[DFT-PBEsol] normal spinel manganese gallium oxide, uniaxial strain ε = +1.5% along [110]: density = 5.693 g/cm^3, mean nearest-neighbour (NN) spacing = 2.001 Å, shortest Mn nearest-neighbour distance = 2.017 Å, longest Mn–neighbour distance in the first coordination sphere = 2.022 Å, mean strain normal to the load axis = -0.505 %
[DFT-PBEsol] orthorhombic SnHfGe₂O₈ (Cmm2, No. 35), -2.4% biaxial strain parallel to (010): unit-cell parameter a = 6.343 Å, b lattice parameter = 6.589 Å, c lattice constant = 5.977 Å, density = 7.584 g/cm^3, mean nearest-neighbour (NN) spacing = 1.898 Å, shortest O nearest-neighbour distance = 1.851 Å